Computed values

compound; space group; case; method; result
FeCoB2; Pmn21, no. 31; uniaxial [010] strain of +3%; DFT-PBEsol; "DOS within ~0.2 eV of E_F 0.594 states/eV per atom; spin polarization near the Fermi level -64.39 %; largest atomic spin magnetic moment 1.207 μ_B; E_strained − E_unstrained 4.576 meV atom⁻¹; stress along the uniaxial loading direction (positive for tension) 6.591 GPa"
Fe2Pt2PdNi3; Pmm2, no. 25; uniaxial [001] strain of -4.5%; DFT (r2SCAN); "DOS within ~0.2 eV of E_F 0.612 states/eV per atom; spin polarization near the Fermi level -53.52 %; largest atomic spin magnetic moment 3.365 μ_B"
HfTaN2; P-6m2, no. 187; using the HfMoN2 cell parameters; r2SCAN+rVV10; "DOS within ~0.2 eV of E_F 0.432 states/eV per atom; Fermi velocity averaged over the Fermi surface 3.791 10⁵ m/s"
epsilon-Fe; -; -; PW91; "DOS within ~0.2 eV of E_F 1.191 states/eV per atom; Fermi velocity averaged over the Fermi surface 3.787 10⁵ m/s"